| formula | functional | thermal trap depth (1st electron) [eV] | first-electron relaxation energy [eV] | optical depth of the first trapped electron [eV] | U parameter of the defect centre [eV] |
|---|---|---|---|---|---|
| fourfold vacancy beside Zr in HfO2 at Δμ(O) = −3 eV | VASP (PBEsol, Makov-Payne) | 1.88 | 1.08 | 2.95 | 0.384 |